methylated amorphous SiO2 as a model for SiOCH, with 2.8 Si–CH3 nm⁻² and 1.4 OH nm⁻², reaction OH* + HexSH → C6H13S* + H2O (HexSH = hexanethiol), 1.45 nm² surface unit cell
functional: optB88-vdW//r²SCAN+rVV10
remark: r2SCAN+rVV10 missed its lab check on barriers; one patch of a glass that a learned potential made; the slab may have a lower form
energy barrier with respect to the adsorbed state: 1.79 eV
transition-state energy relative to the separated reactants: 0.67 eV

wurtzite GaN with Ge on 6.25% of the cation sites and compensating vacancies on 2.08% of the cation sites, stress-free, one quasi-random Ga44Ge3N48 cell, single domain
functional: DFT (LDA)
remark: the same calculation in r2SCAN+rVV10 missed its lab check
piezoelectric strain constant d33: 2.9 pm/V
piezoelectric strain constant d31: -1.5 pm/V
piezoelectric strain constant d15: -3.5 pm/V
d33,f with in-plane substrate clamping, along c: 2.14 pm/V

isolated neutral Be–Bi atom pair, lowest potential curve found, separated-atom asymptote set to zero
functional: scalar-relativistic Hartree-Fock
remark: not checked against measurements
energy relative to the separated atoms at R = 0.15 Å: 9531.7 eV
energy relative to the separated atoms at R = 0.2 Å: 5327.2 eV
energy relative to the separated atoms at R = 0.25 Å: 3325.0 eV
energy relative to the separated atoms at R = 0.3 Å: 2209.3 eV
energy relative to the separated atoms at R = 0.35 Å: 1516.9 eV
energy relative to the separated atoms at R = 0.4 Å: 1073.3 eV

an isolated pair of neutral Sr and Mo atoms, lowest electronic state found, relative to the separate atoms
functional: scalar-relativistic ωB97M-V
remark: not checked against measurements; the basis may hold a barely bound electron too tightly
energy relative to the separated atoms at R = 0.35 Å: 6579.4 eV

gas-phase dissociative electron attachment e⁻ + SnMe2(OMe) → SnMe(OMe) + CH3⁻
functional: B2GP-PLYP-D3(BJ)//ωB97X-D3(BJ)
remark: not checked against measurements
0 K thermochemical threshold energy: 1.18 eV

the reaction CH2CCH* → CH2CC* + H* on Mo(111)
functional: rev-vdW-DF2
remark: this method missed its lab check
activation energy from the adsorbed reactant: 0.53 eV

melt-quenched amorphous InGaZnO4 (quench rate 270 K/ps), O atom (bonded to 1 In, 1 Ga and 1 Zn; to 2 In and 1 Ga without the defect; 2.22 Å from the defect) at an O vacancy holding one H (charge +1; as H on metal; the missing O was bonded to 1 In and 3 Zn; nearest metals Zn at 1.9 Å, Zn at 2.3 Å, In at 2.6 Å, Zn at 2.9 Å and Ga at 3.2 Å)
functional: DFT (r2SCAN)
remark: such values missed their lab check; a learned potential made the glass; includes a lasting rearrangement of the glass
¹⁷O quadrupole coupling constant (C_Q): 3.84 MHz
EFG tensor asymmetry: 0.36

(111) surface of silicon with one F atop every top-layer Si atom, etch step (*Si)3SiF + CF3(g) → (*Si)2SiF(CF3) + *Si• (CF3• breaking the Si-Si back bond), surface unit cell of 1.15 nm²
functional: r²SCAN+rVV10
zero-point vibrational energy correction to the barrier from the adsorbed state: -0.01 eV
ZPE(TS) − ZPE(separated reactants): 0.01 eV
zero-point correction to the adsorption energy before reaction: 0.02 eV

substrate-free film of 6 cation layers cut parallel to (10-10) from a wurtzite-type AlN crystal (P63mc), 2×1 lateral supercell (A = 31 Å²), top and bottom surfaces each carrying 1 H2O
functional: LDA on r²SCAN+rVV10 geometries
remark: the same calculation in r2SCAN+rVV10 missed its lab check
surface energy (mean of both faces, relative to the crystal and free H2O at 0 K): 0.43 J/m2
average adsorption energy E_ads per H2O molecule, referenced to the clean slab (negative if favourable): -3.913 eV

one H substituting for O in amorphous Ga2O3, Ga-bound H in charge state +1, bond length 1.51 Å, min. H···O separation 2.29 Å
functional: DFT (r2SCAN)
remark: a learned potential made the glass; this method's wavenumbers just missed their lab check
ω_max of H (harmonic): 2177 cm⁻¹
net atomic charge of H from Bader analysis: -0.29 e

bare W(110) surface, reaction HfCl4 → HfCl3* + Cl* at a full inhibitor layer of butylphosphonic acid (bound by BuPO3H2 → PC4H10O3* + ½ H2; 5.4 per nm²), less one molecule per cell,, 1.48 nm² surface unit cell
functional: optB88-vdW//r²SCAN+rVV10
remark: not checked against measurements; the inhibitors move aside, over an unknown barrier; the reference layer relaxed to a lower form; the top may be a constrained point on the way into the layer
transition-state energy relative to the separated reactants: 0.45 eV
ΔE‡ shift of the TS level by the inhibitor (inhibited − uninhibited, best site on each): 2.90 eV

bixbyite In2O3 (Ia-3), vacancy of In, on the In site with 6 O neighbours at a mean 2.19 Å, net spin 3 μB at charge +2 and 2 μB at charge +1
functional: HISS
remark: the same atoms are lower as another defect; the spin is unsure; from an extrapolated curve; such barriers missed their lab check, and real ones can be far lower
ΔE_b for electron capture, q = +2 (classical, from potential energy curves along the configuration coordinate): 0.28 eV